First-principles data

Calculations on Pt substituting for In in zinc-blende InP [F-43m] with r²SCAN+rVV10 yield a distance from the Pt atom to its nearest neighbour, P (charge +1) of 2.31 Å, a displacement of the Pt atom from the lattice site (charge +1) of 0.14 Å, a distance from the Pt atom to its nearest neighbour, P (charge 0) of 2.34 Å, a displacement of the Pt atom from the lattice site (charge 0) of 0.10 Å, a distance from the Pt atom to its nearest neighbour, P (charge -2) of 2.33 Å and a displacement of the Pt atom from the lattice site (charge -2) of 0.02 Å.